First-principles data

r2SCAN meta-GGA predicts that carbon at an interstitial site (Cᵢ) in alpha-aluminum(III) oxide (R3̄c) (lowest-energy configuration for each charge state) (remark: a doubtful state; not checked against measurements) has a (-2/-1) thermodynamic transition level above the valence band edge of 4.71 eV, a pressure derivative of the (-1/-2) level position above the valence-band maximum of 14 meV/GPa and a rate of change with pressure of E_C − E_T for the (-1/-2) level of 35 meV/GPa.